Computed values

Calculations on hexagonal SnMgCa (P6̄2m) (temperature: 300 K) with r²SCAN yield a wavenumber below which modes carry 50% of the heat in a polycrystal with 100 nm grains of 59 cm^-1 and a wavenumber below which modes carry 90% of the heat in a polycrystal with 100 nm grains of 110 cm^-1.
With r²SCAN+rVV10, we obtain for orthorhombic In₅As₃Se₃ (Pmm2) (temperature: 600 K) a wavenumber below which modes carry 50% of the heat in a polycrystal with 100 nm grains of 43 cm^-1 and a wavenumber below which modes carry 90% of the heat in a polycrystal with 100 nm grains of 118 cm^-1.
Calculations on orthorhombic GdNaGeO₄ (Pnma) (temperature: 600 K) with r²SCAN yield a wavenumber below which modes carry 50% of the heat in a polycrystal with 100 nm grains of 61 cm^-1 and a wavenumber below which modes carry 90% of the heat in a polycrystal with 100 nm grains of 215 cm^-1.
Calculations on orthorhombic SrAl₂P₂O₈F₂ (P2₁2₁2₁) (temperature: 600 K) with r²SCAN yield a wavenumber below which modes carry 50% of the heat in a polycrystal with 100 nm grains of 106 cm^-1 and a wavenumber below which modes carry 90% of the heat in a polycrystal with 100 nm grains of 428 cm^-1.
Calculations on orthorhombic Pt₃MgO₆ (Cmmm) (temperature: 600 K) with r²SCAN yield a wavenumber below which modes carry 50% of the heat in a polycrystal with 100 nm grains of 102 cm^-1 and a wavenumber below which modes carry 90% of the heat in a polycrystal with 100 nm grains of 304 cm^-1.
Calculations on Cr2TeO6 (P42/mnm) (at 600 K) with r²SCAN+U yield a wavenumber below which modes carry 50% of the heat in a polycrystal with 100 nm grains of 133 cm^-1 and a wavenumber below which modes carry 90% of the heat in a polycrystal with 100 nm grains of 323 cm^-1.
With r²SCAN, we obtain for orthorhombic WMgO₄ (Pbcn) (temperature: 600 K) a wavenumber below which modes carry 50% of the heat in a polycrystal with 100 nm grains of 81 cm^-1 and a wavenumber below which modes carry 90% of the heat in a polycrystal with 100 nm grains of 328 cm^-1.
Calculations on orthorhombic LaPO₄ (Cmcm) (temperature: 600 K) with r²SCAN yield a wavenumber below which modes carry 50% of the heat in a polycrystal with 100 nm grains of 76 cm^-1 and a wavenumber below which modes carry 90% of the heat in a polycrystal with 100 nm grains of 282 cm^-1.
With r²SCAN, we obtain for Sr2Cu2US5 (C2/m) (at 300 K) a wavenumber below which modes carry 50% of the heat in a polycrystal with 100 nm grains of 49 cm^-1 and a wavenumber below which modes carry 90% of the heat in a polycrystal with 100 nm grains of 115 cm^-1.
With r²SCAN+U+rVV10, we obtain for CdI2-type VI₂ (temperature: 300 K) a wavenumber below which modes carry 50% of the heat in a polycrystal with 100 nm grains of 55 cm^-1 and a wavenumber below which modes carry 90% of the heat in a polycrystal with 100 nm grains of 81 cm^-1.
Calculations on hexagonal CrBeEr₃S₇ (P6₃) (temperature: 600 K) with r²SCAN yield a wavenumber below which modes carry 50% of the heat in a polycrystal with 100 nm grains of 43 cm^-1 and a wavenumber below which modes carry 90% of the heat in a polycrystal with 100 nm grains of 195 cm^-1.
With r²SCAN+rVV10, we obtain for monoclinic NbOI₃ (C2) (temperature: 600 K) a wavenumber below which modes carry 50% of the heat in a polycrystal with 100 nm grains of 149 cm^-1 and a wavenumber below which modes carry 90% of the heat in a polycrystal with 100 nm grains of 751 cm^-1.
With r²SCAN+rVV10, we obtain for CuMoTeO6 (P21212) (at 300 K) a wavenumber below which modes carry 50% of the heat in a polycrystal with 100 nm grains of 61 cm^-1 and a wavenumber below which modes carry 90% of the heat in a polycrystal with 100 nm grains of 258 cm^-1.
Calculations on hexagonal AgNd₃SiSe₇ (P6₃) (temperature: 600 K) with r²SCAN+rVV10 yield a wavenumber below which modes carry 50% of the heat in a polycrystal with 100 nm grains of 42 cm^-1 and a wavenumber below which modes carry 90% of the heat in a polycrystal with 100 nm grains of 89 cm^-1.
Calculations on Heusler TiRu₂Si (temperature: 600 K) with r²SCAN yield a wavenumber below which modes carry 50% of the heat in a polycrystal with 100 nm grains of 176 cm^-1 and a wavenumber below which modes carry 90% of the heat in a polycrystal with 100 nm grains of 281 cm^-1.
With r²SCAN, we obtain for MoGe2 (Pnma) (at 600 K) a wavenumber below which modes carry 50% of the heat in a polycrystal with 100 nm grains of 120 cm^-1 and a wavenumber below which modes carry 90% of the heat in a polycrystal with 100 nm grains of 211 cm^-1.